Simulation summary

Q: What does DFT-LDA give for rhombohedral Ti4C3N [R-3m]?
A: The average volume per atom is 9.5 Å³/atom.